Computed values

According to r2SCAN (VASP, on a learned potential's structure, coarse mesh), a 2-fold supercell of the Σ5(210) boundary in Ir with H segregated interstitially at positions 1 and 2 has a ΔE_seg per defect of -0.793 eV.